Computed values

[rev-vdW-DF2] N (P42/mnm, No. 136): formation energy = -0.05 eV per atom
[r2SCAN+rVV10] RhAsS (P213, No. 198): formation energy = -0.76 eV per atom